Crystal  Functional  Energy from the start [eV]
Si: the Si(001) surface with 3 Si added, structure f9e7a1  Ours   (PBEsol)  1.12
HfO2: monoclinic HfO2 with 1 C and 2 N added, and 2 O removed, structure 68aab3  Ours   (PBEsol)  -0.27
SiO2: α-quartz with 1 B, 1 Na and 1 H added, and 1 O removed, in charge state +2, structure e2ba7c  Ours   (PBEsol)  1.15